First-principles data

| compound | case | functional | remark | atom-to-atom spread (1σ) of the initial-state O 1s shift [eV] | minimum initial-state O 1s binding energy shift relative to the mean [eV] | highest O 1s binding energy shift from the atoms' average in the initial-state approximation [eV] |
|---|---|---|---|---|---|---|
| amorphous InGaZnO4 cooled from the melt at 270 K/ps | 96 O atoms, pristine structure from quench run 5 | DFT-r2SCAN | not checked against measurements; a learned potential made the glass | 0.39 | -0.78 | 0.98 |